[HSE06] orthorhombic Au2 In1 Mn1 (Pmmm): density of states within about 0.4 eV of the Fermi energy = 0.293 states/eV per atom, highest spin magnetic moment among all atomic sites = 4.470 Bohr magnetons